Computed values

gas-phase dissociation GaF3(py)⁺ (in loosely held pieces) → GaF2(py) + F⁺, py: pyridine by ωB97M-V//ωB97X-D3(BJ) (remark: not checked against measurements) => fragmentation energy at 0 K 12.51 eV
amorphous WO3 with 4.1 OH per nm² (a model of tungsten's native oxide), inhibitor layer of acetic acid (bound by AcOH + OH* → C2H3O2* + H2O), 1.46 nm² cell by r²SCAN+rVV10 (remark: this method missed its lab check on layers' densities and losses; another form might fill its gaps; one patch of a glass that a learned potential made) => reaction energy per additional molecule on increasing the coverage from 2.7 to 3.4 nm⁻² 0.26 eV, reaction energy per additional molecule on increasing the coverage from 3.4 to 4.1 nm⁻² 0.41 eV